Calculated properties

Q: What does HSE06 on r²SCAN geometries give for a Zn atom (bonded to 5 O; 3.70 Å from the defect) at interstitial H (charge -1; as a hydroxyl; nearest metals Zn at 2.5 Å, Zn at 2.5 Å, Zn at 2.6 Å, Zn at 2.6 Å and Zn at 2.9 Å) in amorphous oxide of Ga and Zn in the atomic ratio 1:5 (remark: such values missed their lab check; a learned potential made the glass; it may ionize in a larger cell; metals trap two of the electrons, and in HSE06 such forms are almost never as stable as charge +1; includes a lasting rearrangement of the glass)?
A: The quadrupole coupling C_Q of ⁶⁷Zn is -37.0 MHz.

Task: estimate the HSE06 on r²SCAN geometries result for a Zn atom (neighbours O at 1.98, 2.00, 2.17 and 2.18 Å; H at 1.67 Å; nearest metal Zn at 2.64 Å; 1.67 Å from the defect) at an O vacancy with one H 2.6 Å away (charge -1; as H on metal; the missing O was bonded to 3 In and 1 Zn; the metals nearest to the vacant site are In at 1.8 Å, Zn at 2.3 Å, In at 2.3 Å, In at 2.6 Å and Zn at 2.8 Å) in amorphous In-Ga-Zn oxide (In:Ga:Zn = 2:1:3) (remark: such values missed their lab check; a learned potential made the glass; it may ionize in a larger cell; metals trap two of the electrons, and in HSE06 such forms are almost never as stable as charge +1).
Answer: quadrupole coupling C_Q of ⁶⁷Zn 12.3 MHz and field-gradient asymmetry η 0.25

Q: What does r2SCAN give for a Zn atom (bonded to 4 O; 3.24 Å from the defect) at an O vacancy with one H 4.0 Å away (charge -1; as H on metal; the missing O was bonded to 1 Ga and 2 Zn; the metals nearest to the vacant site are Zn at 1.4 Å, Zn at 1.7 Å, Ga at 2.1 Å, Ga at 3.1 Å and Zn at 3.2 Å) in amorphous oxide of Ga and Zn in the atomic ratio 1:2 (remark: such values missed their lab check; a learned potential made the glass; metals trap two of the electrons, and in HSE06 such forms are almost never as stable as charge +1)?
A: The quadrupole coupling C_Q of ⁶⁷Zn is -21.7 MHz and the field-gradient asymmetry η is 0.80.

Task: estimate the r2SCAN result for a Zn atom (neighbours O at 1.95, 2.03 and 2.09 Å; H at 1.53 Å; nearest metal Zn at 2.96 Å; 1.53 Å from the defect) at an O vacancy with one H 4.2 Å away (charge -1; as H on metal; the missing O was bonded to 2 In and 1 Zn; the metals nearest to the vacant site are In at 1.6 Å, In at 1.8 Å, Zn at 2.2 Å, Zn at 2.6 Å and In at 3.4 Å) in low-density amorphous InGaZnO$_4$ (5.24 g/cm³) (remark: such values missed their lab check; a learned potential made the glass; metals trap two of the electrons, and in HSE06 such forms are almost never as stable as charge +1).
Answer: quadrupole coupling C_Q of ⁶⁷Zn -33.2 MHz and field-gradient asymmetry η 0.62

Task: estimate the HSE06 on r²SCAN geometries result for a Zn atom (bonded to 4 O; 3.64 Å from the defect) at interstitial H (charge +1; as a hydroxyl; nearest metals Zn at 2.4 Å, Zn at 2.5 Å, Zn at 2.6 Å, Zn at 2.7 Å and In at 2.7 Å) in amorphous oxide of In and Zn in the atomic ratio 1:2 (remark: such values missed their lab check; a learned potential made the glass).
Answer: quadrupole coupling C_Q of ⁶⁷Zn 23.1 MHz

Q: What does HSE06 on r²SCAN geometries give for a Zn atom (bonded to 4 O at 1.93 to 2.02 Å) (the higher in coupling of 2 such) in amorphous In-Ga-Zn-O (In:Ga:Zn = 1:3:6) (defect-free quenched configuration #5) (remark: such values missed their lab check; a learned potential made the glass)?
A: The quadrupole coupling C_Q of ⁶⁷Zn is 26.8 MHz.

Q: What does HSE06 on r²SCAN geometries give for a Zn atom (bonded to 4 O at 1.90 to 2.02 Å) (the lower in coupling of 2 such) in amorphous In-Zn oxide (In:Zn = 2:1) (defect-free, quenched sample 8) (remark: such values missed their lab check; a learned potential made the glass; the sign means little, as η is near 1)?
A: The quadrupole coupling C_Q of ⁶⁷Zn is -20.7 MHz.

Task: estimate the r2SCAN result for a Zn atom (bonded to 4 O; 3.58 Å from the defect) at an O vacancy with one H 2.2 Å away (charge -1; as H on metal; the missing O was bonded to 1 In and 3 Zn; the metals nearest to the vacant site are Zn at 1.6 Å, In at 1.9 Å, Zn at 2.1 Å, Zn at 2.2 Å and Zn at 3.2 Å) in amorphous oxide of In and Zn in the atomic ratio 1:3 (remark: such values missed their lab check; a learned potential made the glass; the structure isn't a minimum in HSE06; it may ionize in a larger cell; metals trap two of the electrons, and in HSE06 such forms are almost never as stable as charge +1).
Answer: quadrupole coupling C_Q of ⁶⁷Zn 17.5 MHz and field-gradient asymmetry η 0.38

Task: estimate the HSE06 on r²SCAN geometries result for a Zn atom (bonded to 4 O; 2.92 Å from the defect) at interstitial H (charge +1; as a hydroxyl; nearest metals In at 2.7 Å, In at 2.8 Å, Zn at 2.9 Å, Zn at 2.9 Å and Ga at 3.1 Å) in amorphous In-Ga-Zn oxide (In:Ga:Zn = 1:1:2) (remark: such values missed their lab check; a learned potential made the glass).
Answer: quadrupole coupling C_Q of ⁶⁷Zn -27.9 MHz

Q: What does r2SCAN give for a Zn atom (bonded to 5 O at 1.95 to 2.33 Å) in amorphous oxide of In and Zn in the atomic ratio 1:5 (defect-free quenched configuration #6) (remark: such values missed their lab check; a learned potential made the glass)?
A: The quadrupole coupling C_Q of ⁶⁷Zn is -15.7 MHz and the field-gradient asymmetry η is 0.46.

Task: estimate the HSE06 on r²SCAN geometries result for a Zn atom (bonded to 4 O; 3.78 Å from the defect) at an O vacancy holding one H (charge +1; as H on metal; the missing O was bonded to 2 In, 1 Ga and 1 Zn; nearest metals Zn at 2.0 Å, In at 2.2 Å, In at 2.3 Å, Ga at 2.5 Å and In at 3.3 Å) in amorphous In-Ga-Zn-O (In:Ga:Zn = 1:2:1) (remark: such values missed their lab check; a learned potential made the glass).
Answer: quadrupole coupling C_Q of ⁶⁷Zn 15.6 MHz

Task: estimate the HSE06 on r²SCAN geometries result for a Zn atom (bonded to 5 O at 1.95 to 2.11 Å) in amorphous Ga-Zn oxide (Ga:Zn = 5:1) (defect-free, quenched sample 8) (remark: such values missed their lab check; a learned potential made the glass; the sign means little, as η is near 1).
Answer: quadrupole coupling C_Q of ⁶⁷Zn -12.7 MHz

Q: What does HSE06 on r²SCAN geometries give for a Zn atom (bonded to 4 O at 1.89 to 1.99 Å) in amorphous In-Ga-Zn-O (In:Ga:Zn = 2:1:2) (defect-free quenched configuration #7) (remark: such values missed their lab check; a learned potential made the glass)?
A: The quadrupole coupling C_Q of ⁶⁷Zn is -16.4 MHz.

Task: estimate the HSE06 on r²SCAN geometries result for a Zn atom (bonded to 4 O; 2.80 Å from the defect) at an O vacancy holding two H (charge +2; as one H on metal and a hydroxyl; the missing O was bonded to 1 In, 2 Ga and 1 Zn; nearest metals Ga at 1.8 Å, Ga at 2.3 Å, In at 2.4 Å, Zn at 2.8 Å and Ga at 3.4 Å) in amorphous In-Ga-Zn-O (In:Ga:Zn = 2:3:1) (remark: such values missed their lab check; a learned potential made the glass).
Answer: quadrupole coupling C_Q of ⁶⁷Zn 37.7 MHz

Q: What does LAK on r²SCAN geometries give for a Zn atom (bonded to 5 O; 3.93 Å from the defect) at interstitial H (charge -1; as H on metal; nearest metals Zn at 1.6 Å, In at 2.0 Å, Zn at 2.4 Å, Zn at 2.7 Å and Zn at 3.1 Å) in amorphous In-Zn oxide (In:Zn = 1:1) (remark: such values missed their lab check; a learned potential made the glass; usually not the lowest form at this charge; includes a lasting rearrangement of the glass)?
A: The quadrupole coupling C_Q of ⁶⁷Zn is 30.8 MHz.

Q: What does HSE06 on r²SCAN geometries give for a Zn atom (bonded to 4 O; 3.14 Å from the defect) at interstitial H (charge -1; as a hydroxyl; nearest metals Zn at 2.6 Å, In at 2.7 Å, Ga at 2.8 Å, In at 2.9 Å and In at 2.9 Å) in amorphous In-Ga-Zn-O (In:Ga:Zn = 5:1:6) (remark: such values missed their lab check; a learned potential made the glass; it may ionize in a larger cell; metals trap two of the electrons, and in HSE06 such forms are almost never as stable as charge +1)?
A: The quadrupole coupling C_Q of ⁶⁷Zn is 11.0 MHz.

Task: estimate the r2SCAN result for a Zn atom (bonded to 4 O and 1 H; to 5 O without the defect; 1.92 Å from the defect) at an O vacancy holding one H (charge +1; as H on metal; the missing O was bonded to 2 Ga and 1 Zn; nearest metals Ga at 1.7 Å, Zn at 2.0 Å, Ga at 2.5 Å, Zn at 2.9 Å and Ga at 3.1 Å) in amorphous Ga-Zn oxide (Ga:Zn = 2:1) (remark: such values missed their lab check; a learned potential made the glass; includes a lasting rearrangement of the glass).
Answer: quadrupole coupling C_Q of ⁶⁷Zn 21.5 MHz and field-gradient asymmetry η 0.53

Q: What does HSE06 on r²SCAN geometries give for a Zn atom (bonded to 4 O; 3.65 Å from the defect) at an O vacancy holding one H (charge +1; as H on metal; the missing O was bonded to 1 Ga and 2 Zn; nearest metals Zn at 1.7 Å, Zn at 2.0 Å, Ga at 2.9 Å, Ga at 3.0 Å and Ga at 3.4 Å) in amorphous oxide of Ga and Zn in the atomic ratio 1:1 (remark: such values missed their lab check; a learned potential made the glass)?
A: The quadrupole coupling C_Q of ⁶⁷Zn is 32.5 MHz.

Task: estimate the HSE06 on r²SCAN geometries result for a Zn atom (bonded to 4 O at 1.95 to 1.99 Å) in amorphous In-Ga-Zn-O (In:Ga:Zn = 1:1:4) (defect-free quenched configuration #6) (remark: such values missed their lab check; a learned potential made the glass).
Answer: quadrupole coupling C_Q of ⁶⁷Zn 13.8 MHz

Task: estimate the r2SCAN result for a Zn atom (bonded to 4 O; to 5 O without the defect; 3.75 Å from the defect) at interstitial H (charge -1; as a hydroxyl; nearest metals Zn at 2.2 Å, In at 2.4 Å, In at 2.5 Å, In at 2.7 Å and In at 3.1 Å) in amorphous oxide of In and Zn in the atomic ratio 5:1 (remark: such values missed their lab check; a learned potential made the glass; the structure isn't a minimum in HSE06; it may ionize in a larger cell; metals trap two of the electrons, and in HSE06 such forms are almost never as stable as charge +1; includes a lasting rearrangement of the glass).
Answer: quadrupole coupling C_Q of ⁶⁷Zn 18.8 MHz and field-gradient asymmetry η 0.57

Q: What does r2SCAN give for a Zn atom (bonded to 4 O at 1.94 to 2.08 Å) in amorphous In-Ga-Zn-O (In:Ga:Zn = 5:1:3) (defect-free quenched configuration #5) (remark: such values missed their lab check; a learned potential made the glass)?
A: The quadrupole coupling C_Q of ⁶⁷Zn is 40.6 MHz and the field-gradient asymmetry η is 0.14.